compound & functional & remark & result \\
\hline
a single Cr adatom on bare InAs(110) & HSE06//r2SCAN+rVV10 & the same calculation in r2SCAN+rVV10 missed its lab check on barriers; the adatom is metastable, as it's lower once it enters or rearranges the surface; it may sink or react before it hops; it lies within the top layers, so is no ordinary adatom; the saddle lies beneath the surface & ΔE$_{hop}$, second easiest direction 0.703 eV \\
isolated Ta adatom on Cu(110) under 3% biaxial tensile strain & DFT-PBEsol & not checked against measurements; the adatom is metastable, as it's lower once it enters or rearranges the surface & ΔE$_{hop}$, second easiest direction 1.958 eV; exchange diffusion barrier with a surface atom 0.074 eV \\
one adsorbed Cl atom on the bare (10-10) surface of GaN & DFT-PBEsol & the same calculation in r2SCAN+rVV10 missed its lab check on barriers & ΔE$_{hop}$, second easiest direction 1.379 eV \\